r²SCAN predicts that N2 Na1 Nb1 (R3) has an E_f of -0.9 eV/atom.
HSE gives half-Heusler ZrNiSn (F-43m) an E_f of -0.8 eV/atom.